Simulation summary

r²SCAN predicts that Mg5Au4Al4 in I4/m has an average atomic basin volume of magnesium from Bader analysis of 6.9 Å³, an average atomic basin volume of gold from Bader analysis of 39.7 Å³ and an average atomic basin volume of aluminum from Bader analysis of 11.3 Å³.